r²SCAN run on lead copper protactinium sulfide (Pb₂CuPaS₅) (Cmc2₁, No. 36) finished: E_hull = 0.0 meV atom⁻¹, cohesive energy = 4.48 eV/atom, mass density = 6.65 g/cm³, formation enthalpy with spin-orbit coupling = -1.020 eV/atom
r²SCAN run on L12 YbIn₃ finished: bulk elastic modulus = 52 GPa
r²SCAN run on strontium platinum phosphide (SrPtP) (P6̄m2, No. 187) finished: Pt–P nearest-neighbor distance = 2.36 angstrom, Sr–Pt nearest-neighbor distance = 3.28 angstrom
r²SCAN run on PtCuAu2 (P4/mmm) finished: Cu–Au nearest-neighbor distance = 2.80 angstrom, Pt–Au nearest-neighbor distance = 2.80 angstrom
r²SCAN run on YNpO4(OH)2 (P-1) finished: B/G = 1.42, longitudinal sound velocity = 3.75 km s⁻¹, vt = 2.26 km s⁻¹, mean sound speed = 2.50 km s⁻¹, Debye temp. = 321 K, amorphous limit of the lattice thermal conductivity = 0.86 W/m-K
r²SCAN+rVV10 run on copper tin telluride (Cu₂SnTe₄) (I4̄2m, No. 121) finished: absorptive part ε2 of the interband dielectric function averaged from 800 to 2500 nm = 17
r²SCAN run on YRhAl3 (Pnma) finished: spectral reflectance R(λ) at 450 nm = 41 %, spectral reflectance R(λ) at 550 nm = 42 %, spectral reflectance R(λ) at 633 nm = 53 %, spectral reflectance R(λ) at 650 nm = 54 %
r²SCAN run on hafnium gallium germanide (Hf₂GaGe) (P2₁/m, No. 11) finished: volume per atom = 18.2 Å³ per atom
r²SCAN run on intermetallic Ti₄NbZn₃ (Pmmm, No. 47) finished: volume per atom = 15.9 Å³ per atom
r²SCAN+U shifted to the HSE06 gap run on RbCrP2O7 (P21/c) finished: long-wavelength index of refraction = 1.65, high-frequency dielectric constant ε∞ = 2.73, 589 nm refractive index = 1.67, birefringence in the long-wavelength limit = 0.024, birefringence at a wavelength of 589 nm = 0.026, Abbe number Vd = 55
r²SCAN run on KNa₃Al₄Si₄O₁₆ (P6₃, No. 173) finished: mass density = 2.69 g/cm³ [measured: density = 2.623 g/cm³ (nepheline, X-ray density)]
r²SCAN run on Ti₂NiPt₂CuAl₂ (P4̄m2, No. 115) finished: DOS(EF) = 0.54 per eV per atom
r²SCAN+rVV10 shifted to the HSE06 gap run on Na₄SrGe₂Se₆ (C2, No. 5) finished: index of refraction at 589 nm for light polarized perpendicular to the ab-plane = 2.32, refractive index na at 589 nm = 2.44, refractive index nb at 589 nm = 2.44
r²SCAN+rVV10 run on Rb₂Ba₃Cu₂Sb₂S₁₀ (C2/m, No. 12) finished: bulk elastic modulus = 35 GPa
r²SCAN+rVV10 run on C₅H₉LuN₂O₈ (C222₁, No. 20) finished: principal component of the electric field gradient at the nitrogen site = -4.96 ×10²¹ V/m², η of the EFG at N = 0.50, N quadrupolar coupling magnitude = 2.45 MHz, N NQR frequency ν_NQR (highest line) = 2.14 MHz, principal component of the electric field gradient at the lutetium site = 8.74 ×10²¹ V/m², η of the EFG at Lu = 0.93
r²SCAN run on intermetallic Ga₂Al (P4/mmm, No. 123) finished: principal component of the electric field gradient at the gallium site = -5.26 ×10²¹ V/m², η of the EFG at Ga = 0.00, Ga quadrupolar coupling magnitude = 21.8 MHz, Ga NQR frequency ν_NQR (highest line) = 10.9 MHz, principal component of the electric field gradient at the aluminum site = -0.21 ×10²¹ V/m², η of the EFG at Al = 0.00
r²SCAN+rVV10 run on Ge₂P₂S₆ (Pc, No. 7) finished: B/G = 1.46, longitudinal sound velocity = 3.41 km s⁻¹, vt = 2.04 km s⁻¹, mean sound speed = 2.26 km s⁻¹, Debye temp. = 237 K, amorphous limit of the lattice thermal conductivity = 0.52 W/m-K
r²SCAN+rVV10 run on lanthanum americium chloride (LaAmCl₆) (P6̄, No. 174) finished: Am–Cl nearest-neighbor distance = 2.90 angstrom, La–Cl nearest-neighbor distance = 2.93 angstrom
r²SCAN + spin-orbit coupling run on sodium calcium thorium selenide (Na₂CaThSe₄) (P2/m, No. 10) finished: spin splitting ΔEVB = 0.00 meV, linear spin-splitting coefficient for holes = 0.00 eV Å, conduction-electron spin splitting = 0.00 meV, spin-splitting coefficient αCB = 0.00 eV Å
r²SCAN run on Nb4VB6 (Cmmm) finished: 4d-projected local density of states at the Fermi level per eV per niobium atom = 0.49, 3d-projected local density of states at the Fermi level per eV per vanadium atom = 1.17, 2p-projected local density of states at the Fermi level per eV per boron atom = 0.061
r²SCAN run on intermetallic La₂Zn₃Al (Fmmm, No. 69) finished: mean Bader effective charge QB of La = 1.37 e, mean Bader effective charge QB of Zn = -0.84 e, mean Bader effective charge QB of Al = -0.23 e
r²SCAN+rVV10 run on La6Si2Te3S (C2/m) finished: unscreened Drude plasma energy = 3.10 eV, minimum unscreened ħω_p over polarizations = 2.66 eV, energy of the lowest plasmon mode = 13.67 eV, solar absorptivity of the opaque material = 66 %, visible light transmittance of a 10 nm film = 52 %, spectral width of the hyperbolic regime = 0.00 eV
r²SCAN+U run on francium nickel fluoride (Fr₂NiF₄) (I4/mmm, No. 139) finished: electron effective mass in the ab plane = 5.3 m_e
r²SCAN run on intermetallic Zr₂AlSn₃ (Amm2, No. 38) finished: heat of formation = -0.46 eV/atom
r²SCAN run on Pb₃AlF₉·H₂O (P1̄, No. 2) finished: electron DOS effective mass = 1.7 m_e, electron effective density of states (Nc) at room temperature = 5.4e+19 cm⁻³, energy separation between the two lowest conduction bands = 0.05 eV, effective hole mass = 24 m_e, hole DOS effective mass = 13 m_e, 300 K effective density of valence-band states NV = 1.1e+21 cm⁻³
r²SCAN run on Hf6Ga2Al (P-62m) finished: number of electrons in occupied 5d states per Hf atom = 3.0, mean energy of the filled hafnium 5d states measured from the Fermi level = -1.44 eV, number of electrons in occupied 4s states per Ga atom = 1.1, mean energy of the filled gallium 4s states measured from the Fermi level = -6.59 eV, number of electrons in occupied 4p states per Ga atom = 2.5, mean energy of the filled gallium 4p states measured from the Fermi level = -2.17 eV
r²SCAN+U run on Mn₂Fe₃Cr(PO₄)₆ (P1, No. 1) finished: elastic constant C45 = 3.9 GPa, elastic constant C46 = -0.5 GPa, elastic constant C56 = 10.0 GPa
r²SCAN+rVV10 run on strontium scandium antimonide (SrScSb) (P4/nmm, No. 129) finished: Sc quadrupolar coupling magnitude = 6.88 MHz, Sc NQR frequency ν_NQR (highest line) = 1.47 MHz, principal component of the electric field gradient at the antimony site = 3.94 ×10²¹ V/m², η of the EFG at Sb = 0.00, Sb quadrupolar coupling magnitude = 51.7 MHz, Sb NQR frequency ν_NQR (highest line) = 15.5 MHz
r²SCAN+rVV10 run on CsLiSbCl6 (P312) finished: net magnetic moment μ = 0.00 μ_B/atom
r²SCAN+rVV10 run on cesium gold tin sulfide (CsAuSnS₃) (C2/m, No. 12) finished: principal component of the electric field gradient at the cesium site = 6.22 ×10²¹ V/m², η of the EFG at Cs = 0.11, Cs quadrupolar coupling magnitude = 0.516 MHz, Cs NQR frequency ν_NQR (highest line) = 0.110 MHz, principal component of the electric field gradient at the tin site = 13.7 ×10²¹ V/m², η of the EFG at Sn = 0.76
r²SCAN run on lanthanum nickel germanide (La₃Ni₃Ge) (C2/m, No. 12) finished: Drude plasma frequency = 2.32 eV, RMS Fermi velocity = 2.21 ×10⁵ m/s, resistivity–mean free path product (ρλ) = 22.2 ×10⁻¹⁶ Ω m², ωp,min = 1.72 eV, largest intraband plasma frequency = 2.93 eV, ρλ product along the best axis = 14.7 ×10⁻¹⁶ Ω m²
r²SCAN+rVV10 run on C₂₄H₄₀N₂O₄ (P1̄, No. 2) finished: B/G = 2.97, longitudinal sound velocity = 4.28 km s⁻¹, vt = 2.06 km s⁻¹, mean sound speed = 2.32 km s⁻¹, Debye temp. = 347 K, amorphous limit of the lattice thermal conductivity = 1.2 W/m-K